Simulation summary

Within r²SCAN, B on O's site in monoclinic ZrO2 in P21/c (on the 4e site with 3 Zr + 1 O neighbours at a mean 2.21 Å) is found to have a d_NN(B–Zr) at q = -3 of 2.16 Å and a B off-site displacement, q = -3 of 0.98 Å.